First-principles data

r²SCAN predicts that an isolated Al impurity in MnPt [P4/mmm, No. 123] (remark: it replaces Mn) has a dissolution energy at saturation of 0.33 eV and a ΔV of -0.1 Å³ per solute atom. r2SCAN+rVV10 with HSE06 band edges gives an interstitial hydrogen atom in AgIn$_{3}$P$_{2}$Te$_{2}$ [P-4m2, No. 115] (at the chemical potential limit most favorable to the defect) a formation energy for E$_{F}$ in the middle of the band gap of 1.53 eV. r2SCAN with HSE06 band edges predicts that interstitial H in K6Si2O7 [P21/c] has a charge-state transition level (+1/-1) referenced to the VBM of 3.38 eV and a charge-state transition level (+1/-1) under the CBM of 1.87 eV. r2SCAN with HSE06 band edges gives fluorine incorporated on the oxygen sublattice in Ba(NO$_{3}$)Cl [Pnma, No. 62] (crystallographic site 8d, x/a = 0.07, y/b = 0.55, z/c = 0.35) (remark: further charges may be stable) an E$_{ZPL}$ (electron capture, initial charge 0) of 1.84 eV, a structural relaxation energy after a defect of charge 0 captures an electron of 1.48 eV, a ⟨ħω⟩ (e⁻ capture, initial q = 0) of 107 meV and a classical electron capture barrier for charge state 0 of 0.02 eV. r2SCAN+rVV10 predicts that the (11-2) surface of SbSe2 [C2/m] (ending in SbSe2 over SbSe2) has a calculated electronic band gap of the surface of 0.91 eV. HSE06 gives chromium incorporated on the terbium sublattice in BaTb$_{2}$S$_{4}$ [Pnma, No. 62] (remark: 4f levels left out) a charge-state transition level (0/-1) referenced to the VBM of 2.04 eV and a charge-state transition level (0/-1) under the CBM of 0.54 eV. r2SCAN+rVV10 gives a randomly mixed alloy of Ba$_{x}$Sr$_{1-x}$S$_{3}$ (x = 0.733) [P-42$_{1}$m, No. 113] a mixing energy of 3.2 meV per atom, a mixing enthalpy interaction parameter of 0.066 eV per shared site, a density ρ of 3.82 g/cm³ and an excess volume over the linear Vegard interpolation between end members of 0.2 %. r²SCAN gives an isolated Sn impurity in NbPd$_{2}$ [Immm, No. 71] (remark: it replaces Pd) a dissolution energy at saturation of 0.19 eV and a ΔV of 6.2 Å³ per solute atom. r2SCAN with HSE06 band edges gives lithium incorporated on the strontium sublattice in SrTiO$_{3}$ [P4mm, No. 99] (remark: By its imaginary polar vibration the perfect crystal would distort at 0 K, and these numbers are for the undistorted form) a charge-state transition level (+1/-1) referenced to the VBM of 0.41 eV and a charge-state transition level (+1/-1) under the CBM of 2.95 eV. HSE06 predicts that the selenium vacancy in BaSe$_{2}$ [C2/c, No. 15] has a charge-state transition level (0/-2) referenced to the VBM of 1.36 eV and a charge-state transition level (0/-2) under the CBM of 0.28 eV. r²SCAN gives the (1 0 0) face of KSb$_{4}$F$_{13}$ [I-4, No. 82] (F-terminated, with F, Sb and F beneath) a change in distance of the outermost F atoms from the slab midplane on relaxation of -0.07 Å. r²SCAN gives the (1 0 -1) face of alpha-LaB$_{3}$O$_{6}$ (terminated by 2 O, with B beneath) a surface energy σ of 0.50 J/m2.